DFT results

HSE06 run on a-InGaZnO4 containing one V_O (cooling rate = 3 K/ps), Δμ = 0 relative to ½O2, EF = CBM, sample 6 with 168 atoms (remark: a learned potential made the glass; not checked against measurements) finished: ΔEf(min) + ΔEm(long-range) for charge state +2 = 3.64 eV